Simulation summary

formula & symmetry & functional & remark & ΔE relative to P21/m [meV/atom] \\
\hline
RbKAuAs & Amm2 & r2SCAN+D3(BJ) & - & 5.09 \\
As2Ca & Cmcm & DFT-HSE06 & doubtful: it includes the strain energy of another functional's geometry & 72.18 \\